Simulation summary

compound	space group	theory	result
Co2Zn11	I-43m	r2SCAN	mean Bader charge (Co) -0.32 e; mean Bader charge (Zn) 0.06 e
tetragonal IrNiSrAs2	I-4m2	r2SCAN	field gradient Vzz (Sr) -1.71 ×10²¹ V/m²; field gradient's asymmetry (Sr) 0.00; quadrupole coupling size (Sr) 12.6 MHz; highest NQR line (Sr) 2.11 MHz; field gradient Vzz (Ni) -2.89 ×10²¹ V/m²; field gradient's asymmetry (Ni) 0.00
orthorhombic GaBiSr2S5	Cmc21	r²SCAN+rVV10 shifted to the HSE06 gap	calculated onset above band gap 0.44 eV; onset of direct absorption at 10 per μm 3.61 eV; direct absorption at 589 nm 0.00 per μm; efficiency of an ideal solar cell 0.5 μm thick by direct absorption 6.9 %
monoclinic Ru2BaO8	C2/m	r2SCAN	calculated band gap 0.0 eV